Simulation summary

crystal, symmetry, case, functional, remark, result, lab value
1T-tantalum disulfide, -, "substitutional Sn on the Ta site (Sn_Ta), 1 in 18", PET-OMat-S (machine-learned potential), doubtful: it includes the strain energy of another functional's geometry, energy of substitution 2.7 eV, -
B2 AlPd, -, "substitutional Ga on the Al site (Ga_Al), 1 in 16", MACE-MPA-0 (machine-learned potential), -, energy of substitution 0.6 eV, -
Ge3HfO8, "P2/m, no. 10", "substitutional Ag on the Ge site (Ag_Ge) (site 2 of 2), 1 in 12", WC, -, total magnetization of the cell 1 μB; highest spin magnetic moment among all atomic sites 0.338 μB, -
HfZrS2Se2, Pm, "sheet, 2 layers", optB88-vdW, -, harmonic mean of the directional hole effective masses 0.214 m0, -
Mg3SSe2, "Pm, no. 6", -, DSH, -, calculated band gap Eg 4.6 eV, -
molybdenum diarsenide, "C2/m, no. 12", "(110) surface, 12.1 Å film", TASK, -, vacuum work function 4.5 eV, -
Sr8RhAu2, C2/m, -, BEEF-vdW, -, density of states within about 0.4 eV of the Fermi energy 0.738 states/eV per atom, -
BeCsF3, "P2_12_12_1, no. 19", -, PET-MAD-S 1.6 (machine-learned potential), doubtful, bulk modulus B0 21 GPa, -
Ga3LaZn, "P2_1/m, no. 11", "(001) surface, 22.8 Å film", HISS, doubtful: it includes the strain energy of another functional's geometry, surface energy 1.0 J m⁻², -
PdCuAsO, P4/nmm, "(100) surface, 7.8 Å film", vdW-DF3-opt1, doubtful: it includes the strain energy of another functional's geometry, surface energy 0.8 J m⁻², -
Al4C5Zr2, "R-3m, no. 166", -, SOGGA, -, density of states within about 0.4 eV of the Fermi energy 0.175 states/eV per atom, -
Ag6Pt7, "R-3m, no. 166", "neutral Ag vacancy defect (Vac_Ag) (16-fold site), 52-atom cell", vdW-DF-cx, -, density of states within about 0.4 eV of the Fermi energy 0.525 states/eV per atom, -
FeSi-type ruthenium monosilicide, "P2_13, no. 198", "substitutional Mn on the Si site (Mn_Si), 1 in 16", HSE06 hybrid DFT, doubtful: it includes the strain energy of another functional's geometry, energy of substitution 2.2 eV, -
AgRuTi4, "P4/mmm, no. 123", "(110) surface, 4.2 Å film", GGA-PBEsol, -, vacuum work function 4.1 eV, -
zircon-type hafnium silicate, -, "substitutional Ir on the Si site (Ir_Si), 1 in 8", DD-PBE0, -, calculated widest band gap in the vicinity of the Fermi level 3.380 eV; calculated gap between the highest occupied and lowest unoccupied levels 3.380 eV; total magnetization of the cell 1 μB; highest spin magnetic moment among all atomic sites 0.474 μB, undoped HfSiO4 (amorphous): band gap 6.0 eV
TiVGe, P4/nmm, "(100) surface, 10.6 Å film", MACE-MPA-0 (machine-learned potential), -, surface energy 2.2 J m⁻², -
Bi2Ca2Se5, "P-3m1, no. 164", "substitutional Mg on the Bi site (Mg_Bi), 1 in 8", HSE06+D3(BJ), doubtful, total magnetization of the cell 0.500 μB; highest spin magnetic moment among all atomic sites 0.058 μB, -
Cl6CsIn2Y, "R3, no. 146", "substitutional Tl on the In site (Tl_In) (site 2 of 2), 1 in 6", DD-RSH-CAM, -, calculated widest band gap in the vicinity of the Fermi level 5.194 eV; calculated gap between the highest occupied and lowest unoccupied levels 5.194 eV, -
Al4NiRu3, "Pmmm, no. 47", -, r2SCAN meta-GGA, -, unit-cell edge length a 3.009 angstrom; b-axis lattice constant 4.139 angstrom; c-axis lattice parameter 8.298 angstrom, -
CaRhZn, "C2/m, no. 12", "substitutional Ag on the Zn site (Ag_Zn), 1 in 12", r2SCAN meta-GGA, -, energy of substitution 0.5 eV, -
B2CrNb2, "P4/mbm, no. 127", -, PBEsol+DMFT, -, maximum dynamically screened moment of a d shell in the paramagnetic state 0.141 μB; largest instantaneous d-shell magnetic moment 1.838 μB; quasiparticle mass enhancement factor m*/mb 1.166, -
Ga2N3Sc, "Cmc2_1, no. 36", "(110) surface, 9.7 Å film", N12, -, VBM depth below vacuum 4.6 eV, -
InN6Sc4Y, "P3m1, no. 156", "substitutional Ti on the Sc site (Ti_Sc) (site 3 of 4), 1 in 12", DFT-LDA, doubtful: it includes the strain energy of another functional's geometry, energy of substitution 0.3 eV, -
AlAsIn2Sb2, "I-4m2, no. 119", "neutral interstitial Al (Al_i), 30-atom cell, from the pure elements", PET-MAD-S 1.6 (machine-learned potential), -, defect formation enthalpy ΔHf 1.8 eV, -